- MoCo8Ni (P3m1): EAM (force field) elastic stiffness coefficient c44 40.77 GPa